Computed values

At the HSE06, on the structure from r2SCAN+U, of the electrons alone, at long wavelengths level, LuMoO4 [C2/c, No. 15] shows a n_max − n_min of 0.173 and a refr. index of 2.189.

At the r2SCAN+rVV10 level, ScAsS [Pnma, No. 62] shows a ΔE_f of -1.56 eV/atom.

According to r²SCAN, the Ag2SnTe2Se(010) surface [Cmc21, No. 36] has a surface energy per unit area of 0.22 J/m^2.

According to r²SCAN, Cu3PS4 [Pmn21] (remark: without LO-TO splitting) has an ω_max(Γ) of 499 1/cm. In experiments on it, the highest zone-centre phonon is 539 cm⁻¹ (298 K, A' mode, IR and Raman).

According to a thermal average over PBEsol's bands (fitted to HSE06's, with spin-orbit coupling), 1T-platinum disulfide [P-3m1, No. 164] has an electron conductivity effective mass (HSE06) of 0.412 m₀.

At the r2SCAN's bands fitted to HSE06's (with spin-orbit coupling) level, Bi6MoO12 [R-3, No. 148] (temperature: 900, bands: hse06, doping: 19) shows an E_g used (HSE06+SOC, < 0 for band overlap) of 2.44 eV.

According to r²SCAN, Lu2RuCu3Si4 [Pma2, No. 28] (no spin) has an average volume per atom of 15.3 Å³ per atom.

According to GGA-PBEsol, Hf3O [R-3c, No. 167] (wavelength: 555, thickness: 200) has a smallest eigenvalue of the plasma frequency tensor of 1.77 eV, a ratio of the second-largest to the largest principal plasma energy of 0.63, a power reflection coefficient at 555 nm of 50 %, a plasmonic FOM (−Re ε/Im ε) at 555 nm of 0.00, a lightness L* of 76.2 and an a* (redness/greenness) of -1.